Calculated properties

| Compound | System | Functional | Remark | E_B(Ga 2p3/2) − E_B(substrate Ga 2p3/2) [eV] | Initial-state part of BE(Ga 2p3/2) − BE(substrate Ga 2p3/2) [eV] | Final-state component of the Ga 2p3/2 CLS (referenced to the substrate line) [eV] |
|---|---|---|---|---|---|---|
| clean amorphous InGaZnO4 | surface Ga atom (bonded to 3 O, and to N of the adsorbate; 1.8 Å below the adsorbate-free surface's top heavy atom; one of 2 alike) beside the adsorbed product of the step Ta(NMe2)5 → Ta(NMe2)4* + NMe2*, coverage 0.86 per nm² | r²SCAN ΔSCF on r²SCAN+rVV10 geometries | its lab check passed, but had no case like this; one small patch, and a learned potential made the glass; the product may have lower forms | -0.19 | -0.16 | -0.03 |